{"formula": "hydroxylated α-cristobalite SiO2(101) (single silanols, 4.9 OH/nm²)", "case": "reaction O-SiCl3* + H2 → O-SiHCl2* + HCl (co-reactant's ligand exchange; following O-H* + SiCl4 → O-SiCl3* + HCl; the grafted Si is bonded to one O of the surface), periodic cell with a 1.63 nm² cross section", "xc": "r2SCAN+rVV10", "remark": "this method missed its lab check on barriers", "activation barrier (from the adsorbed state) [eV]": 2.20, "transition-state energy (relative to the separated reactants) [eV]": 2.13, "reverse barrier (from the adsorbed products) [eV]": 1.43, "overall barrier (largest rise from any state to a later one, desorption included) [eV]": 2.20}